Calculated properties

ZrCl₄ (zirconium chloride) (P2/c, no. 13) | rev-vdW-DF2 (remark: not checked against measurements; has imaginary modes) | harmonic enthalpy of formation at 298 K (from solid Zr and Cl2 gas at 1 bar) -1.970 eV/atom